First-principles data

compound & symmetry & theory & mean density of states in a window of roughly ±0.4 eV centred on EF [states/eV per atom] & spin polarization around the Fermi energy [%] & maximum site-projected spin moment [Bohr magnetons] \\
\hline
AlMn2Si & Immm, No. 71 & DFT-LDA & 0.740 & -34.93 & 1.811 \\